Computed values

We ran HISS on K3NbSe2Te2(110) surface (Fmm2) (16.2 Å film) (remark: doubtful: it includes the strain energy of another functional's geometry) and found that its surface energy is 0.17 J/m2. When GaPdRhZn(110) surface (P4mm) (12.9 Å film) is calculated with r²SCAN+rVV10, the surface energy is 1.66 J/m2. When the (110) surface of LaYRuCu (F-43m) (12.2 Å film) is calculated with optB86b-vdW (remark: doubtful: it includes the strain energy of another functional's geometry), the surface energy is 1.18 J/m2. We ran r2SCAN on the (100) surface of CsNaPo (P4/nmm) (13.4 Å film) and found that its surface energy is 0.28 J/m2. We ran PBEsol on AuGa3Sc2(11-20) surface (P3m1) (8.6 Å film) and found that its surface energy is 1.52 J/m2. We ran HSEsol on Ga2Ir2LaSr(11-20) surface (P-3m1) (6.4 Å film) (remark: doubtful: it includes the strain energy of another functional's geometry) and found that its surface energy is 1.27 J/m2. We ran LDA on the (110) surface of ZnSnBi2 (I-42d) (9.1 Å film) (remark: doubtful: it includes the strain energy of another functional's geometry) and found that its surface energy is 0.50 J/m2. We ran r²SCAN-L on BiGaHf2Ni2(100) surface (I-42d) (8.5 Å film) (remark: doubtful: it includes the strain energy of another functional's geometry) and found that its surface energy is 1.71 J/m2. When the (010) surface of HgZn4S2Te3 (Cm) (8.3 Å film) is calculated with r²SCAN+SOC (remark: doubtful: it includes the strain energy of another functional's geometry), the surface energy is 0.25 J/m2. When the (100) surface of MgIrGe (P4/nmm) (10.2 Å film) is calculated with PBEsol, the surface energy is 1.42 J/m2. We ran r2SCAN on As2Pt2Sr(010) surface (P2_1/c) (6.7 Å film) and found that its surface energy is 0.74 J/m2. We ran r2SCAN on BiK2Na(10-10) surface (P6_3/mmc) (9.8 Å film) and found that its surface energy is 0.47 J/m2.